Calculated properties

G0W0 with spin-orbit coupling predicts that ordered Hg0.6Zn0.4BeTe2 (I-4, no. 82) has a calculated band gap of 2.13 eV.
hybrid DFT (HSE06) predicts that KCu3WS4 (P2) has a calculated band gap of 0.77 eV.
hybrid DFT (HSE06) gives Zn19Sn(CN2)20 (P1, no. 1) a calculated band gap of 4.10 eV.
DFT (r2SCAN) predicts that LaGaN2 (P4/nmm, no. 129) has a calculated band gap of 0.00 eV.
hybrid DFT (HSE06) gives Cs3AlP2 (C2/m, no. 12) a calculated band gap of 1.88 eV.
GW (G0W0 from r2SCAN) predicts that Hg3(BF4)2F4 (R-3, no. 148) (start: r²SCAN) has a calculated band gap of 5.03 eV.
hybrid DFT (HSE06) gives Rb2As2P (Fmmm, no. 69) a calculated band gap of 1.02 eV.
hybrid DFT (HSE06) gives KScOF2 (P4/mmm) a calculated band gap of 5.61 eV.
hybrid DFT (HSE06) predicts that YAgF4 (P3) has a calculated band gap of 4.73 eV.
hybrid DFT (HSE06) predicts that Cs4SnF3 (I-43m, no. 217) has a calculated band gap of 2.59 eV.
hybrid DFT (HSE06) gives KBiTeS (P21/c) a calculated band gap of 1.77 eV.
hybrid DFT (HSE06) gives Ac2ScGaO6 (P21/c, no. 14) a calculated band gap of 5.71 eV.